Computed values

Within HSE06 + Boltzmann transport with a constant mean free path, strontium nickel phosphide (SrNi₅P₃) in Cmcm, No. 63 (r²SCAN geometry, a < c < b setting) (remark: not checked against measurements) is found to have an orbital magnetoresistance with the field perpendicular to the current (three-axis average, field × mean free path = 100 T nm) of 2.2 %, an orbital magnetoresistance with the field perpendicular to the current (three-axis average, field × mean free path = 1000 T nm) of 60 %, an orbital LMR at B × MFP = 100 T nm (mean of three axes) of 0.98 % and an orbital LMR at B × MFP = 1000 T nm (mean of three axes) of 17 %.

the dissociation of aqueous [LaCl(H₂O)₇]²⁺ into [LaCl(OH)(H₂O)₆]⁺ and H⁺ was studied in r2SCAN-D4/SMD//B3LYP-D4 with 12 explicit outer waters (remark: the same calculation in ωB97M-V/SMD missed its lab check; the method's mean absolute error on like measurements is 2.6 log units; a species may have a lower form), where its acid dissociation exponent at 25 °C equals 7.1.

Nb3Ni2Si in Fd-3m (r2SCAN structure) was studied in HSE06, where its Sharvin conductance per unit area through the (001) plane equals 0.219 ×10¹⁵ S/m², its Sharvin conductance per unit area through the (110) plane equals 0.223 ×10¹⁵ S/m² and its Sharvin conductance per unit area through the (111) plane equals 0.228 ×10¹⁵ S/m².

SiMe3(OEt) adsorbed on TiN(111), with a full layer of NH in the places of the next N (molecularly adsorbed at 1.08 per nm²) was studied in vdW-DF2 (remark: not checked against measurements; an idealized termination), where its energy of adsorption, negative when adsorption is favorable equals -0.56 eV.

Zn on W's site in free-standing monolayer 2H-WS2 was studied in HSE06 (remark: a lower bound, as the guest's own compounds aren't counted; not checked against measurements), where its neutral defect formation energy under W-rich conditions, with μ_Zn referenced to hcp Zn equals 5.48 eV and its neutral defect formation energy under S-rich conditions, with μ_Zn referenced to hcp Zn equals 2.74 eV.

yttrium rhodium germanide (Y₂Rh₃Ge) in R3̄m, No. 166 was studied in PBEsol + Boltzmann transport (remark: the same calculation in r2SCAN missed its lab check), where its a-axis phonon-limited resistivity at 295 K equals 39.5 μΩ-cm, its ρ_c(295 K), phonon-limited equals 15.3 μΩ-cm and its direction-averaged phonon-limited resistivity at 295 K equals 25.9 μΩ-cm.

An interstitial Ru atom in alpha-Al₂O₃ in R3̄c, No. 167 (overall spin moment 0 μB when the defect charge is +2, 1 μB when it is +1) was studied in HSE06 + one-dimensional multiphonon theory (remark: from an extrapolated curve; depends on where the coupling is taken; such values missed their lab check badly, and real capture can be far faster), where its σ_n(T = 300 K) for direct multiphonon capture of an electron at a defect of charge +2 equals 1.5e-14 cm², its σ_n(T = 150 K) for direct multiphonon capture of an electron at a defect of charge +2 equals 2.5e-14 cm², its σ_n(T = 450 K) for direct multiphonon capture of an electron at a defect of charge +2 equals 1.5e-14 cm², its direct multiphonon electron capture coefficient at 300 K for the defect in charge state +2 equals 2.9e-07 cm³/s and its activation energy of the electron capture cross-section near 300 K, charge state +2 equals -0.01 eV.

A Zn atom (bonded to 4 O at 1.94 to 2.21 Å) in amorphous In-Ga-Zn oxide (In:Ga:Zn = 2:1:3) (defect-free, quenched sample 1) was studied in LAK on r2SCAN geometries (remark: such values missed their lab check; a learned potential made the glass), where its ⁶⁷Zn quadrupole coupling constant (C_Q) equals 28.8 MHz.

The reaction HCl(g) → Cl(surface) + 1/2 H2(g) on slab of Mo(110) with preadsorbed O (0.50 ML, 2×1 pattern, threefold hollow positions) and 7.2 Cl atoms subsequently adsorbed per nm² (periodic surface cell, 1.12 nm² in area) was studied in rev-vdW-DF2//r2SCAN+rVV10 (remark: r2SCAN+rVV10 missed its lab check; a rebuilt layer, which a real surface needn't reach), where its integral reaction energy at this coverage, averaged from zero coverage equals -1.07 eV.

Al at the Σ5 (001) twist grain boundary in fcc Ir (one solute atom per 0.74 nm²) was studied in PBEsol (remark: the same calculation in r2SCAN missed its lab check), where its lowest segregation energy, referenced to a substitutional site in bulk Ir (negative values favour segregation) equals -0.25 eV.

NaMo6Se8 in R-3 (r2SCAN structure) was studied in HSE06 + Boltzmann transport with a constant mean free path (remark: not checked against measurements), where its orbital magnetoresistance with the field perpendicular to the current (three-axis average, field × mean free path = 100 T nm) equals 1.4 %, its orbital magnetoresistance with the field perpendicular to the current (three-axis average, field × mean free path = 1000 T nm) equals 28 %, its orbital LMR at B × MFP = 100 T nm (mean of three axes) equals 0.74 % and its orbital LMR at B × MFP = 1000 T nm (mean of three axes) equals 16 %.

the gas-phase dissociative ionization e⁻ + Ru(MeCp)H → Ru(MeCp) + H⁺ + 2 e⁻ was studied in ωB97M-V//ωB97X-D3(BJ) (remark: not checked against measurements), where its 0 K thermochemical threshold energy equals 16.66 eV.